RuCp2 adsorbed on Si(111), with one OH on each top Si atom, coverage 0.87 per nm², intact by r2SCAN+rVV10 (remark: an idealized termination) → VL shift upon adsorption -0.23 eV